Computed values

GeSb2SeTe3, two-dimensional crystal, biaxially strained in plane by +2.4% | r²SCAN | calculated band gap E_g 0.19 eV
rhombohedral germanium(II) telluride, -0.5% (11-20) biaxial strain | SevenNet-0 (machine-learned potential) (remark: without LO-TO splitting) | highest-frequency Γ mode without LO–TO splitting 127 cm⁻¹ [experimental value: unstrained GeTe (rhombohedral, R3m): highest zone-centre phonon = 122 cm⁻¹ (A1 mode, Raman)]